First-principles data

According to rev-vdW-DF2//r2SCAN+rVV10, the reaction SiH2Cl2(g) → SiH2Cl* + Cl* (dissociative adsorption) at neighbouring atoms of two dimers in one row (bare Ge and bare Ge) on otherwise H-covered Si(001) with a (2×1) reconstruction (lateral cell area of 2.36 nm²) (remark: not checked against measurements) has an adsorption energy before reaction, E(adsorbed) − E(separated) of -0.59 eV and a ΔE_rxn from the separated reactants to the product of -1.71 eV.
According to rev-vdW-DF2//r2SCAN+rVV10, the reaction O-SiH2(NEt2)* + H → O-SiH(NEt2)* + H2 (hydrogen abstraction by a radical; following O-H* + SiH2(NEt2)2 → O-SiH2(NEt2)* + HNEt2; the grafted Si is bonded to one O of the surface) on alpha-cristobalite SiO₂ (101) surface, single silanol coverage 4.9 /nm² (lateral cell area of 1.63 nm²) (remark: not checked against measurements) has an adsorption energy before reaction, E(adsorbed) − E(separated) of -0.06 eV, a reaction energy from separated reactants to separated products of -0.75 eV, an E_rxn with the gaseous product still adsorbed, relative to the separated reactants of -0.80 eV and an E_des of the gaseous product of 0.05 eV.
According to r2SCAN+rVV10, the reaction GeH4(g) → GeH3* + H* (dissociative adsorption; GeH3 goes to the Ge rest atom and H to the Ge adatom) at an adatom and the nearest rest atom (bare Ge and bare Ge) on clean Ge(111)-(2×2) adatom reconstruction (lateral cell area of 1.66 nm²) (remark: not checked against measurements) has an adsorption energy before reaction, E(adsorbed) − E(separated) of -0.27 eV and a ΔE_rxn from the separated reactants to the product of -1.05 eV.
At the HSE06-D3(BJ)//r2SCAN+rVV10 level, the etch step *ZnF2 + HF(g) → *ZnF2-F + H (on 1 O) (HF splitting its H-F bond) on fluorinated wurtzite ZnO(101̄0) with 11.9 F/nm² (A = 1.34 nm² per surface cell) (remark: not checked against measurements; the surface is metastable, as it has a lower form) shows an E_ads of the reactant prior to reaction (more negative = stronger binding) of -0.43 eV and a ΔE from the separated reactants to the product of -0.80 eV.
According to HSE06-D3(BJ)//r2SCAN+rVV10, the etch step (*Si)2(*SiCl)Si• + HBr(g) → (*Si)2(*SiCl)SiBr + H(g) (the dangling bond taking Br from HBr) on Si(100)-(2×1), with one Cl on each dimer atom (1.18 nm² cell) (remark: not checked against measurements) has an E_ads of the reactant prior to reaction (more negative = stronger binding) of -0.32 eV, a reaction energy from the separated reactants to the separated products of 0.21 eV, an energy change from the separated reactants to the products as adsorbed, desorption not included of 0.19 eV and a desorption energy (E_des) of the gas-phase product of 0.03 eV.
According to RPBE//r2SCAN+rVV10, the reaction H(g) + CH3* → CH4(g) (abstraction by a radical) at a surface Si atom on otherwise H-saturated 4H-SiC(0001) (neighbouring Si atom carrying H, lateral cell area 0.98 nm²) (remark: not checked against measurements) has an adsorption energy before reaction, E(adsorbed) − E(separated) of 0.02 eV, a reaction energy from separated reactants to separated products of -1.38 eV, an E_rxn with the gaseous product still adsorbed, relative to the separated reactants of -1.35 eV and an E_des of the gaseous product of -0.03 eV.
According to ωB97M-V//r2SCAN+rVV10, the reaction O-BCl2* + H2O → O-BCl(OH)* + HCl (co-reactant's ligand exchange; following O-H* + BCl3 → O-BCl2* + HCl; the grafted B is bonded to one O and one OH of the surface) on amorphous InGaZnO4 with 6.9 OH per nm² (1.16 nm² cell) (remark: not checked against measurements; one patch of a glass that a learned potential made) has an adsorption energy before reaction, E(adsorbed) − E(separated) of -1.02 eV, a reaction energy from separated reactants to separated products of 0.01 eV and an energy change from the separated reactants to the separated products, at the energetically preferred site found of -0.18 eV.
According to rev-vdW-DF2//r2SCAN+rVV10, the etch step (*N)2(*NH)TiF + H2O(g) → (*N)2TiF(OH)···*NH2 (H2O adding across the Ti-N back bond (to *NH); Ti in place of the reacting Si atom) on NH₂/NH-terminated β-Si₃N₄(0001) (6.0 NH₂/nm², 6.0 NH/nm²) (1.50 nm² slab model) (remark: not checked against measurements) has an E_ads = E(surface + reactant) − E(surface) − E(reactant) of -0.52 eV and a reaction energy ΔEr (product relative to isolated reactants) of -0.36 eV.
At the ωB97M-V//r2SCAN+rVV10 level, the reaction NH3(g) + CH3* → NH2* + CH4(g) (exchange with a surface group; the molecule's H atom bonds to the surface group's C atom, and the rest of the molecule stays on the surface) at a surface Ga atom on otherwise H-terminated GaN(0001) (H adatoms at 0.75 per surface atom, one of them on an adjacent Ga, 1.05 nm² cell) (remark: not checked against measurements) shows an adsorption energy before reaction, E(adsorbed) − E(separated) of -1.98 eV, a reaction energy from separated reactants to separated products of -0.68 eV and an E_rxn with the gaseous product still adsorbed, relative to the separated reactants of -0.67 eV.
At the r2SCAN+rVV10 level, the ligand transfer F* + Al(CH3)3 → CH3* + AlF(CH3)2, which hands CH3 to the added Zr atom (originally bonded to 6 F) on β-phase ZrF₄(100) with a single added ZrF₄ unit (A = 1.54 nm² per surface cell) (remark: not checked against measurements) shows an E_ads of the reactant prior to reaction (more negative = stronger binding) of -1.34 eV, an energy change from the separated reactants to the products as adsorbed, desorption not included of -1.64 eV and a ΔEr between separated reactants and separated products, surface in its lowest-lying structure found of 0.24 eV.
According to ωB97M-V//r2SCAN+rVV10, the ligand transfer F* + Al(CH3)3 → CH3* + AlF(CH3)2, which hands CH3 to a top Zn atom (originally bonded to 5 F) on (110) facet of ZnF₂ (A = 1.65 nm² per surface cell) (remark: not checked against measurements) has an E_ads of the reactant prior to reaction (more negative = stronger binding) of -1.68 eV and a reaction energy from the separated reactants to the separated products of 0.17 eV.
At the rev-vdW-DF2//r2SCAN+rVV10 level, the reaction SiH4(g) → SiH3* + H* (dissociative adsorption; SiH3 goes to the P atom and H to the Ge atom) at the two atoms of one dimer (bare Ge and bare P) on 2×1-reconstructed clean Ge(001) (lateral cell area of 2.56 nm²) (remark: not checked against measurements) shows an adsorption energy before reaction, E(adsorbed) − E(separated) of -0.30 eV and a ΔE_rxn from the separated reactants to the product of -1.10 eV.